A neutral Cs-on-Rb antisite in CsRbHgSn in Amm2 (32-atom cell, from the pure elements) was studied in r²SCAN+D3(BJ) (remark: doubtful: it includes the strain energy of another functional's geometry), where its defect formation energy equals -0.1 eV.
The neutral Zn self-interstitial in Cd₂Zn₃S₂Te₃ in R3m (pure-element reservoirs, 30-atom supercell) was studied in PBEsol+D3 (remark: doubtful: it includes the strain energy of another functional's geometry), where its defect formation energy equals 1.1 eV.
A neutral H interstitial in BaCaRu₂O₈ in R3̄ (pure-element reservoirs, 36-atom supercell) was studied in MACE-MPA-0 (machine-learned potential), where its defect formation energy equals -1.2 eV.
Within GGA-PBEsol, the neutral Pd vacancy (site 4 of 7) in Pd₁₃Ag₃ in Amm2 (supercell of 32 atoms, under palladium-rich conditions) is found to have a defect formation energy of 1.4 eV.
Within r²SCAN+D3(BJ)-ATM, the neutral In self-interstitial in RbLi₂InCl₆ in R3̄ (pure-element reservoirs, 30-atom supercell) (remark: doubtful: it includes the strain energy of another functional's geometry) is found to have a defect formation energy of 1.3 eV.
Within r²SCAN, the neutral Pt vacancy (site 4 of 5) in TiPt₁₂Sn₃ in P4/mmm (pure-element reservoirs, 32-atom supercell) is found to have a defect formation energy of 1.2 eV.
A neutral H interstitial in Y₃PtAu₂In₃ in P31m (pure-element reservoirs, 27-atom supercell) was studied in LDA (remark: doubtful: it includes the strain energy of another functional's geometry), where its defect formation energy equals -0.7 eV.
Within GGA-PBEsol, the neutral Ag vacancy in BaSrAg₂Sb₂ in P3̄m1 (pure-element reservoirs, 24-atom supercell) is found to have a defect formation energy of 0.6 eV.
A neutral C interstitial in Ca₃Pd₂Au in Cmmm (pure-element reservoirs, 24-atom supercell) was studied in TM (remark: doubtful: it includes the strain energy of another functional's geometry), where its defect formation energy equals 1.9 eV.
A neutral Co vacancy in CoAgCu3 in R3m (35-atom cell, from the pure elements) was studied in GGA-PBEsol, where its defect formation energy equals 1.6 eV.
A neutral Al-on-Zr antisite in Zr₂Pd₉Al in P4/mmm (pure-element reservoirs, 24-atom supercell) was studied in GGA-PBEsol, where its defect formation energy equals 1.1 eV.
The neutral In vacancy (site 4 of 4) in In₇As₅Sb₂ in I4̄m2 (pure-element reservoirs, 28-atom supercell) was studied in r²SCAN+rVV10 (remark: doubtful: it includes the strain energy of another functional's geometry), where its defect formation energy equals 4.0 eV.
A neutral Cu vacancy in Hf4RhCu in P4/mmm (24-atom cell, from the pure elements) was studied in r²SCAN, where its defect formation energy equals 1.4 eV.
A neutral Cd vacancy (site 5 of 7) in Cd7ZnSe5Te3 in P3m1 (48-atom cell, from the pure elements) was studied in r²SCAN+D3(BJ) (remark: doubtful: it includes the strain energy of another functional's geometry), where its defect formation energy equals 3.4 eV.
The neutral Y vacancy in LaYPS in R3m (pure-element reservoirs, 52-atom supercell) was studied in HSE (remark: doubtful: it includes the strain energy of another functional's geometry), where its defect formation energy equals 3.8 eV.
Within WC, the neutral Nb vacancy (site 4 of 4) in Ta₄Nb₄AsP₇ in Cm (pure-element reservoirs, 32-atom supercell) (remark: doubtful: it includes the strain energy of another functional's geometry) is found to have a defect formation energy of 4.8 eV.
Within r²SCAN, the neutral N vacancy (next to 3 Hf and 3 Zr) in Hf₂Zr₂N₃ in P1̄ (pure-element reservoirs, 28-atom supercell) (remark: doubtful) is found to have a defect formation energy of 3.8 eV.
Within PET-OMat-S (machine-learned potential), a neutral Ca-on-La antisite in Ca₂LaAlN in P4/mmm (pure-element reservoirs, 30-atom supercell) is found to have a defect formation energy of 0.5 eV.
Within HSE, the neutral Sn vacancy (next to 4 Ge) in SnSiGe₂ in Amm2 (pure-element reservoirs, 32-atom supercell) (remark: doubtful: it includes the strain energy of another functional's geometry) is found to have a defect formation energy of 2.6 eV.
The neutral Al self-interstitial in SrAl₂P₂ in P6₃/mmc (pure-element reservoirs, 40-atom supercell) was studied in r²SCAN (remark: doubtful), where its defect formation energy equals 2.1 eV.
Within GGA-PBEsol, a neutral H interstitial in NiMoF₆ in R3̄ (pure-element reservoirs, 32-atom supercell) is found to have a defect formation energy of 0.6 eV.
The neutral Ta vacancy in Ta₂CoAl₃ in R3̄m (pure-element reservoirs, 24-atom supercell) was studied in r²SCAN, where its defect formation energy equals 3.7 eV.
Within BEEF-vdW, a neutral W vacancy in WNi3 in I4/mmm (36-atom cell, W-rich) (remark: doubtful: it includes the strain energy of another functional's geometry) is found to have a defect formation energy of 0.7 eV.
A neutral P vacancy (site 1 of 4) in Ga4Al3P7 in Imm2 (28-atom cell, from the pure elements) was studied in LDA (remark: doubtful: it includes the strain energy of another functional's geometry), where its defect formation energy equals 3.9 eV.